Computed values

Ir(111) with one fcc-bound O atom per four top-layer Ir atoms (2×2 periodicity), surface Ir atom (bonded to 9 Ir, and to I of the adsorbate; 1.3 Å below the adsorbate-free surface's top heavy atom; one of 3 alike) beside reacted HI (split into I (on Ir) and H (on O)), coverage 0.98 per nm²
functional: r²SCAN on r²SCAN+rVV10 geometries
remark: other products may be lower
ground-state Bader charge of Ir: -0.04 e
Bader atomic charge q(Ir) in the core-hole final state, hole charge counted: -0.19 e
CLS_max − CLS_min for Ir 4f7/2 over like atoms (initial state): 0.29 eV